Calculated properties

Task: estimate the r2SCAN+rVV10 result for one Cl atom on substrate-free graphene with a hexagonal six-vacancy cluster and N_C substitutions at its 6 rim sites (remark: r2SCAN+rVV10 missed the one such barrier measured).
Answer: TS energy for passing through the layer relative to the pristine-layer adatom 0.91 eV

Q: What does rev-vdW-DF2 on r2SCAN+rVV10 geometries give for one S atom on substrate-free graphene with a hexagonal six-vacancy cluster and O_C substitutions at its 6 rim sites (remark: r2SCAN+rVV10 missed the one such barrier measured; partly strain, at r2SCAN+rVV10's lattice constant)?
A: The TS energy for passing through the layer relative to the pristine-layer adatom is 0.83 eV.

Task: estimate the RPBE-D3(0) on r2SCAN+rVV10 geometries result for one selenium atom on suspended monolayer 1H-WS2 with a single top-side sulfur vacancy (remark: r2SCAN+rVV10 missed the one such barrier measured; bonds of the sheet break open; the guest pulls one of the sheet's atoms from its place; partly strain, at r2SCAN+rVV10's lattice constant).
Answer: TS energy for passing through the layer relative to the pristine-layer adatom 4.50 eV

Task: estimate the HSE06+rVV10 on r2SCAN+rVV10 geometries result for one Mn adatom on freestanding monolayer h-BN with a single V_B, in-plane lattice expanded by 2% biaxially (remark: the same calculation in r2SCAN+rVV10 missed its lab check).
Answer: energy of the most strongly bound site measured from the adatom state on the pristine sheet -7.62 eV and energy at the top of the pass-through path measured from the adatom state on the pristine monolayer -7.21 eV

Task: estimate the rev-vdW-DF2 on r2SCAN+rVV10 geometries result for one Si atom on free-standing graphene with a six-atom hole (one ring) whose 6 rim atoms are replaced by N (remark: barely checked against measurements).
Answer: ΔE_trap at the deepest site (relative to a pristine-sheet adatom, negative if trapped) -4.52 eV

Q: What does r2SCAN+rVV10 give for one In atom on free-standing monolayer 1H-MoS2 with one S vacancy in the top face, under 4% biaxial tensile strain (remark: this method missed its lab check)?
A: The energy of the most strongly bound site measured from the adatom state on the pristine sheet is -0.93 eV and the energy at the top of the pass-through path measured from the adatom state on the pristine monolayer is 3.63 eV.